Simulation summary

Task: estimate the LDA result for ordered In0.25Ga0.75Sb in I-42m.
Answer: mean atomic volume 29.5 Å^3/atom

Task: estimate the HISS result for VPtNi in P-6m2.
Answer: softest optical mode frequency at q = 0 (negative if unstable) 70.86 1/cm